DFT results

LaScAgGa [#216] / r2SCAN+SOC / electronic density of states near the Fermi level (within about 0.2 eV) 0.832 states/eV per atom / ⟨vF⟩ 2.321 10⁵ m/s
In3Ga2As4Sb [#8], (0 1 0) slab, 6.4 Å film / HSE06 / ⟨dNN⟩ 2.532 Å / film thickness t from the outermost nuclear positions 4.927 Å / minimum interatomic distance 2.423 Å
KNi2Sb2P2 [#71] / LDA / electronic density of states near the Fermi level (within about 0.2 eV) 0.425 states/eV per atom
MgSc4PdCu2 [#166], (11-20) slab, 11.7 Å film / r²SCAN / E_vac − EF 3.66 eV
AuInSn [#186] / MS-B86bl / electronic density of states near the Fermi level (within about 0.4 eV) 0.400 states/eV per atom
Ge2Sb4STe7 [Cm], neutral Te vacancy (site 4 of 7), 42-atom cell / rVV10 / calculated E_LUMO − E_HOMO 0.000 eV
Au4Cu3 [#139], neutral copper-site vacancy (13-fold site), 35-atom cell, Cu-rich / GGA-PBEsol / defect formation enthalpy ΔHf 0.69 eV
NbPtSi [#62], hafnium replacing niobium, 1 in 8 / r²SCAN / unit-cell edge length a 6.470 Å / b-axis length 3.831 Å / lattice parameter c 7.395 Å / mean distance between the dopant and its 13 nearest neighbours 2.920 Å / relative change in volume per atom 0.548 %
Y2Ir5P2 [#123], neutral native phosphorus interstitial, 36-atom cell / LDA / electronic density of states near the Fermi level (within about 0.4 eV) 0.304 states/eV per atom
InGaLu2O6 [#12] / TM / CBM effective mass 0.28 m_0
Ca2PtPdSn4 [Amm2], Ag substituting for Pd, 1 in 4 / r²SCAN / electronic density of states near the Fermi level (within about 0.4 eV) 0.314 states/eV per atom
TiHfCN [P4/mmm], (110) surface, 8.8 Å film / r²SCAN / E_vac − EF 3.03 eV
Ta5Mo [C2/m], (100) surface, 9.8 Å film / GGA-PBEsol / surface energy γ 2.90 J/m²
MgRh3In2 [P4/mmm], (110) surface, 9.0 Å film / HSE06 / electronic density of states near the Fermi level (within about 0.2 eV) 0.284 states/eV per atom
YSc4CuS8 [R3m], Br substituting for S (next to 1 Cu and 3 Sc), 1 in 16 / r²SCAN / unit-cell edge length a 7.525 Å / lattice parameter c 18.97 Å / mean distance between the dopant and its 4 nearest neighbours 2.859 Å / relative change in volume per atom 1.403 %
MnFeSi4 [#123], gallium replacing silicon (next to 4 Mn and 1 Si), 1 in 36 / r²SCAN / electronic density of states near the Fermi level (within about 0.4 eV) 0.311 states/eV per atom / spin polarization P close to the Fermi level -3.59 % / net magnetic moment of the simulation cell (spin only) 8.483 Bohr magnetons / maximum spin magnetic moment on a single atom 1.228 Bohr magnetons